## Br2Cd3I4 [Pmmn, orthorhombic]
HSE06 results
computed band-gap energy: 3.07 eV